Crystal	Symmetry	Case	observed	Functional	E_vac − E_CBM [eV]
w-boron nitride	P6_3mc	(11-20) slab, film thickness 6.4 Å	BN (cubic, F-43m): electron affinity -0.3 eV	revPBE	2.68
zirconium(IV) oxide	P4_2/nmc	(100) slab, film thickness 9.0 Å	ZrO2 (phase not stated): electron affinity 2.07 eV	DFT (PBEsol)	2.12
platinum(IV) selenide	-	freestanding sheet	-	WC	4.34
Ga2Al3Sb5	Cm	(010) slab, film thickness 8.8 Å	-	DFT (PBE)	3.98